DFT results

Crystal, Space group, Method, Result, experiment
Ca2PCl, R-3m, r2SCAN+rVV10, crystallographic density Dx 2.43 g cm⁻³; energy above the convex hull of competing phases 17 meV atom⁻¹; energy of cohesion 4.28 eV/atom, -
L12 Al3Li, -, r²SCAN, crystallographic density Dx 2.28 g cm⁻³; energy above the convex hull of competing phases 12 meV atom⁻¹; energy of cohesion 3.17 eV/atom; density of states at the Fermi energy 0.30 per eV per atom, -
La2SiN3, Cmce, HSEsol, crystallographic density Dx 6.67 g cm⁻³; energy above the convex hull of competing phases 25 meV atom⁻¹, -
ThRh3C, Pm-3m, r²SCAN, crystallographic density Dx 12.00 g cm⁻³; energy of cohesion 6.40 eV/atom; density of states at the Fermi energy 1.075 per eV per atom, -
KSb2Se4, P-1, r2SCAN+rVV10, crystallographic density Dx 4.87 g cm⁻³; energy above the convex hull of competing phases -3 meV atom⁻¹; energy of cohesion 3.05 eV/atom, -
AlHg2CuS4, I-42m, r²SCAN, crystallographic density Dx 5.88 g cm⁻³; energy above the convex hull of competing phases 32 meV atom⁻¹; energy of cohesion 3.10 eV/atom, -
GaTe, R3m, r2SCAN+D4, crystallographic density Dx 5.35 g cm⁻³; energy above the convex hull of competing phases -85 meV atom⁻¹, "GaTe (monoclinic, C2/m): density = 5.44 g/cm³"
RbGe3As3, Pnma, r2SCAN+rVV10, crystallographic density Dx 4.80 g cm⁻³; energy above the convex hull of competing phases -10 meV atom⁻¹; energy of cohesion 3.43 eV/atom, -
CrLaSe3, Pnma, r2SCAN+rVV10, crystallographic density Dx 6.33 g cm⁻³; energy above the convex hull of competing phases -26 meV atom⁻¹; energy of cohesion 4.83 eV/atom, -
FeCu2GeSe4, I-42m, r²SCAN, crystallographic density Dx 5.48 g cm⁻³; energy above the convex hull of competing phases 13 meV atom⁻¹; energy of cohesion 3.63 eV/atom, "density = 5.47 g/cm³ (tetragonal, calculated from X-ray cell)"
In12SrO19, P63/mmc, r²SCAN, crystallographic density Dx 6.73 g cm⁻³; energy above the convex hull of competing phases 76 meV atom⁻¹; energy of cohesion 4.50 eV/atom, -
Zn2BaO3, Cmc21, r²SCAN, crystallographic density Dx 5.86 g cm⁻³; energy above the convex hull of competing phases 8 meV atom⁻¹; energy of cohesion 4.27 eV/atom, -
SbTeSe3, P-1, vdW-DF-cx, crystallographic density Dx 6.00 g cm⁻³; energy above the convex hull of competing phases 62 meV atom⁻¹; density of states at the Fermi energy 0.17 per eV per atom, -
AlFeMn, P4/nmm, r²SCAN, crystallographic density Dx 5.70 g cm⁻³; energy above the convex hull of competing phases 45 meV atom⁻¹; energy of cohesion 4.02 eV/atom; density of states at the Fermi energy 0.50 per eV per atom, -
NbCsTe3, P63mc, r2SCAN+rVV10, crystallographic density Dx 5.66 g cm⁻³; energy above the convex hull of competing phases 25 meV atom⁻¹; energy of cohesion 3.78 eV/atom; density of states at the Fermi energy 0.29 per eV per atom, -
NiGd, Cmcm, r²SCAN, crystallographic density Dx 8.81 g cm⁻³; energy above the convex hull of competing phases -26 meV atom⁻¹; energy of cohesion 4.65 eV/atom; density of states at the Fermi energy 0.69 per eV per atom, "density = 8705 kg/m³, or 8.705 g/cm³ (CrB type, polycrystal)"
Sc4P3Se, Cmmm, r²SCAN, crystallographic density Dx 3.81 g cm⁻³; energy above the convex hull of competing phases 8 meV atom⁻¹; energy of cohesion 5.39 eV/atom; density of states at the Fermi energy 0.22 per eV per atom, -
BeAg2GeS4, I-4, r²SCAN, crystallographic density Dx 4.47 g cm⁻³; energy above the convex hull of competing phases -2 meV atom⁻¹; energy of cohesion 3.69 eV/atom, -
InBi3S6, P21/m, optB86b-vdW, crystallographic density Dx 6.37 g cm⁻³; energy above the convex hull of competing phases 38 meV atom⁻¹, -
silver subfluoride (Ag2F), -, r2SCAN+D4, crystallographic density Dx 8.89 g cm⁻³; energy above the convex hull of competing phases -46 meV atom⁻¹; density of states at the Fermi energy 0.11 per eV per atom, density = 8.75 g/cm³ (trigonal (C6))
V3Mn2O8, P4332, r2SCAN+U, crystallographic density Dx 4.28 g cm⁻³; energy above the convex hull of competing phases 38 meV atom⁻¹, -
RbSeO2F, P21/m, r2SCAN+rVV10, crystallographic density Dx 3.69 g cm⁻³; energy above the convex hull of competing phases -24 meV atom⁻¹; energy of cohesion 3.71 eV/atom, -
Mn13Cu11O32, R3, r2SCAN+U, crystallographic density Dx 5.56 g cm⁻³; energy above the convex hull of competing phases 14 meV atom⁻¹, -
Al2MgSiN4, Pmn21, rev-vdW-DF2, crystallographic density Dx 3.17 g cm⁻³; energy above the convex hull of competing phases 3 meV atom⁻¹, -
CrRb2O3, Cmce, r²SCAN, crystallographic density Dx 3.96 g cm⁻³; energy above the convex hull of competing phases 26 meV atom⁻¹; energy of cohesion 4.25 eV/atom, -
Co(SO4)F, P-1, r2SCAN+rVV10, crystallographic density Dx 3.57 g cm⁻³; energy above the convex hull of competing phases -18 meV atom⁻¹; energy of cohesion 4.43 eV/atom, -
1T-ZrSe2, P-3m1, r2SCAN+D4, crystallographic density Dx 5.29 g cm⁻³; energy above the convex hull of competing phases -134 meV atom⁻¹, density = 5.48 g/cm³ (hexagonal)
defect chalcopyrite CdAl2S4, I-4, r2SCAN+rVV10, crystallographic density Dx 3.13 g cm⁻³; energy above the convex hull of competing phases -29 meV atom⁻¹; energy of cohesion 4.17 eV/atom, density = 3.06 g/cm³ (thiogallate)
Nb2Ta2C3, C2/m, r²SCAN, crystallographic density Dx 11.11 g cm⁻³; energy above the convex hull of competing phases 10 meV atom⁻¹; energy of cohesion 8.07 eV/atom; density of states at the Fermi energy 0.36 per eV per atom, -
NbHfC2, I41/amd, r²SCAN, crystallographic density Dx 10.38 g cm⁻³; energy above the convex hull of competing phases 6 meV atom⁻¹; energy of cohesion 7.88 eV/atom; density of states at the Fermi energy 0.26 per eV per atom, -
BiRbO2, C2/c, r2SCAN+rVV10, crystallographic density Dx 6.62 g cm⁻³; energy above the convex hull of competing phases -26 meV atom⁻¹; energy of cohesion 3.78 eV/atom, -
SrSc2O4, Pnma, r²SCAN, crystallographic density Dx 4.60 g cm⁻³; energy above the convex hull of competing phases -42 meV atom⁻¹; energy of cohesion 6.68 eV/atom, density = 4.59 g/cm³